Task: estimate the TPSS result for Cs2NaFeF6 (Fm-3m, no. 225).
Answer: net moment 0.50 μB per atom

Task: estimate the PBEsol result for pyrochlore yttrium ruthenate (uniaxially strained by -1.5% along [001]).
Answer: net moment 0.07 μB per atom

Q: What does r2SCAN give for Ti2RuFeO6 (Cm, no. 8)?
A: The net moment is 0.40 μB per atom.

Task: estimate the N12 result for MnCo4Pt (P2/m, no. 10).
Answer: net moment 1.69 μB per atom